Computed values

## Ge-I, C at a substitutional site neighboring S at a substitutional site (C_{Ge}–S_{Ge}), experimental lattice constants, q = 0
DFT (r2SCAN) results
mean Bader charge on 3 Ge atoms at 2.7 Å from the defect centre: 0.46 e
mean Bader charge on 3 Ge atoms at 3.3 Å from the defect centre: 0.25 e
mean Bader charge on 2 Ge atoms at 4.0 Å from the defect centre: -0.01 e
mean Bader charge on 3 Ge atoms at 4.9 Å from the defect centre: 0.00 e
mean Bader charge on 3 Ge atoms at 5.3 Å from the defect centre: 0.00 e
mean Bader charge on 2 Ge atoms at 5.6 Å from the defect centre: -0.01 e

## NTa2 in P-31m, vacancy-mediated Ge diffusion, on the Ta sublattice, in a pair with one Ta vacancy
DFT (r2SCAN) results
Bader charge of Ge in the lowest-energy configuration: -0.34 e
local magnetic moment on Ge in the most stable configuration: 0 μ_B
defect relaxation volume in the ground state: -2.1 Å³
minimum Ge-Ta distance in the ground state: 2.62 angstrom
minimum Ge-N distance in the ground state: 2.78 angstrom

## bare β-Si3N4(0001), Ge atom (in GeH3; bonded to 3 H, and to N of the surface) of reacted GeH4 (split into GeH3 (on N and Si) and H (on Si)), coverage 0.67 per nm²
r2SCAN on r2SCAN+rVV10 geometries results
remark: the surface is metastable, as it has a lower form; other products may be lower
initial-state Bader charge of Ge (no core hole): 1.54 e
q_Bader(Ge) with the core hole (hole charge included): 1.54 e
change in adsorbate Bader electron population from the ground state to the core-hole state (overestimates electron transfer): 0.48

## CMo in P-6m2, vacancy-mediated Ge diffusion, on the C sublattice, in a pair with one C vacancy
DFT (r2SCAN) results
net Bader charge of the Ge atom in the transition state: -0.07 e
μ(Ge) at the transition state: 0 μ_B
transition-state relaxation volume: 12.7 Å³
shortest Ge-C interatomic distance at the saddle point: 2.02 angstrom
shortest Ge-Mo interatomic distance at the saddle point: 2.30 angstrom

## wurtzite AlN, substitutional Ge on the Al site neighboring substitutional Li on the Al site (Ge_{Al}–Li_{Al}), charge -1, atom: Ge with 4 N at 1.82 to 1.90 Å, part of the defect
DFT (r2SCAN) results
ground-state partial charge on germanium from Bader analysis: 2.02 e

## NiSi2 in Fm-3m, substitutional Ge on the Ni site (Ge_{Ni})
DFT (r2SCAN) results
partial charge on germanium from Bader analysis: -0.28 e
Ge magnetic moment: 0 μ_B
V_rel: 15.9 Å³
shortest Ge-Si interatomic distance: 2.50 angstrom

## Si0.5Ge0.5(100)-2×1 with 1 ML of Cl (one on every dimer atom), surface Ge atom (bonded to 2 Si and Ge, and to I of the adsorbate; 2.1 Å below the adsorbate-free surface's top heavy atom) beside reacted SiH2I2 (split into ClH2ISi (with Cl from the slab, with no bond to the surface) and I (on Ge)), surface coverage 0.82 nm⁻²
r2SCAN on r2SCAN+rVV10 geometries results
remark: one random arrangement of the alloy; other products may be lower
initial-state Bader charge of Ge (no core hole): 0.09 e
q_Bader(Ge) with the core hole (hole charge included): -0.43 e

## hexagonal La2O3 in P-3m1, Ge on La's site next to Hf on La's site, charge +2, atom: Ge with 4 O at 1.76 to 1.81 Å, part of the defect
DFT (r2SCAN) results
ground-state partial charge on germanium from Bader analysis: 2.38 e